Formula  Space group  System  Method  Density of states within about 0.2 eV of the Fermi level [states/eV per atom]  Energy relative to the unstrained cell [meV/atom]  Mean in-plane stress, positive in tension [GPa]
Ni2PtAl3  P3m1  (10-10) in-plane biaxial strain of +0.5%  HSE  0.336  0.245  0.995